formula  case  method  remark  result
bare Ru(0001)  C atom (bonded to 3 H and C) of intact adsorbed BuNH2, coverage 0.99 per nm²  RPBE ΔSCF on r2SCAN+rVV10 geometries  its lab check passed, but had no case like this  C 1s XPS peak position on a Fermi-referenced binding-energy scale calibrated with one measured line 284.57 eV
clean Mo(110)  C atom (bonded to 4 C) of intact adsorbed tBuCOOH, adsorbed at an areal density of 0.89/nm²  PBEsol ΔSCF on r2SCAN+rVV10 geometries  its lab check passed, but had no case like this  C 1s XPS peak position on a Fermi-referenced binding-energy scale calibrated with one measured line 285.50 eV
amorphous Al$_{2}$O$_{3}$ with a surface OH density of 7.2 nm⁻²  C atom (in C2H6ClSi; bonded to 3 H and Si; one of 2 alike) of reacted SiMe2Cl2 (split into C2H6ClSi (on O) and Cl (with no bond to the surface)), adsorbed at an areal density of 0.90/nm²  PBEsol ΔSCF on r2SCAN+rVV10 geometries  its lab check passed, but had no case like this; one small patch, and a learned potential made the glass; the surface is metastable, as it has a lower form; other products may be lower  C 1s core ionization energy (relative to the vacuum level of the surface with no adsorbate, calibrated using one experimental peak) 289.14 eV
amorphous SiO$_{2}$ with a surface OH density of 4.1 nm⁻²  C atom (in a molecule with no bond to the surface; bonded to 2 H and 2 C; one of 2 alike) of intact adsorbed tricarbonyl(1,3-cyclohexadiene)ruthenium, adsorbed at an areal density of 0.69/nm²  HSE06 ΔSCF on r2SCAN+rVV10 geometries  its lab check passed, but had no case like this; one small patch, and a learned potential made the glass; the surface is metastable, as it has a lower form  C 1s core ionization energy (relative to the vacuum level of the surface with no adsorbate, calibrated using one experimental peak) 290.10 eV
hydroxylated (-111) surface of monoclinic HfO$_{2}$ with 2.3 terminal and 2.3 bridging OH groups per nm²  C atom (in C6H15O3Si; bonded to 3 H and C; one of 3 alike) of the adsorbed product of the step O-H* + Si(OEt)4 → O-Si(OEt)3* + EtOH, adsorbed at an areal density of 0.76/nm²  r2SCAN ΔSCF on r2SCAN+rVV10 geometries  its lab check passed, but had no case like this; the product may have lower forms  C 1s core ionization energy (relative to the vacuum level of the surface with no adsorbate, calibrated using one experimental peak) 289.71 eV
clean C54-TiSi$_{2}$(001)  C atom (bonded to 3 H and Al, and to Ti of the surface) of intact adsorbed AlMe2Cl, adsorbed at an areal density of 0.64/nm²  PBEsol ΔSCF on r2SCAN+rVV10 geometries  its lab check passed, but had no case like this; the thin slab distorts; the surface is metastable, as it has a lower form; at best metastable, as a reacted form is lower  C 1s XPS peak position on a Fermi-referenced binding-energy scale calibrated with one measured line 284.18 eV
gaseous di-sec-butylamine (HNsBu2)  C atom (bonded to H, N and 2 C; one of 2 alike), free gas-phase molecule  RPBE ΔSCF on r2SCAN+rVV10 geometries  -  binding energy E$_{b}$ of the carbon 1s level with respect to the vacuum level on a scale anchored to one measured peak 290.91 eV; C 1s BE shift from C with 4 bonded H neighbors in CH$_{4}$ vapor 0.07 eV
bare Si(100) p(2×2) surface with tilted dimers  C atom (bonded to 2 F, and to 2 Si of the surface) of intact adsorbed CF2, adsorbed at an areal density of 0.85/nm²  HSE06 ΔSCF on r2SCAN+rVV10 geometries  -  C 1s core ionization energy (relative to the vacuum level of the surface with no adsorbate, calibrated using one experimental peak) 292.48 eV
clean Cu(111)  C atom (in C6H18N3Ti; bonded to 3 H and N; one of 6 alike) of the adsorbed product of the step Ti(NMe2)4 → Ti(NMe2)3* + NMe2*, adsorbed at an areal density of 1.14/nm²  PBEsol ΔSCF on r2SCAN+rVV10 geometries  its lab check passed, but had no case like this; the product may have lower forms  C 1s XPS peak position on a Fermi-referenced binding-energy scale calibrated with one measured line 285.45 eV
gaseous tetrakis(ethylmethylamido)titanium (Ti(NEtMe)4)  C atom (bonded to 3 H and C; one of 4 alike), free gas-phase molecule  RPBE ΔSCF on r2SCAN+rVV10 geometries  -  binding energy E$_{b}$ of the carbon 1s level with respect to the vacuum level on a scale anchored to one measured peak 289.93 eV; C 1s BE shift from C with 4 bonded H neighbors in CH$_{4}$ vapor -0.91 eV
bare RuAl (110) substrate  C atom (in C11H22HfN3; bonded to 3 H and N; one of 6 alike) of reacted HfCp(NMe2)3 (split into C11H22HfN3 (on Al and Ru) and H (on Ru)), adsorbed at an areal density of 1.00/nm²  r2SCAN ΔSCF on r2SCAN+rVV10 geometries  its lab check passed, but had no case like this; other products may be lower  C 1s XPS peak position on a Fermi-referenced binding-energy scale calibrated with one measured line 285.22 eV
gaseous (1,5-cyclooctadiene)dimethylplatinum (PtMe2(cod))  C atom (bonded to H, 2 C and Pt; one of 4 alike), isolated molecule  HSE06 ΔSCF on r2SCAN+rVV10 geometries  its lab check passed, but lacked some of these elements  binding energy E$_{b}$ of the carbon 1s level with respect to the vacuum level on a scale anchored to one measured peak 290.28 eV; C 1s BE shift from C with 4 bonded H neighbors in CH$_{4}$ vapor -0.56 eV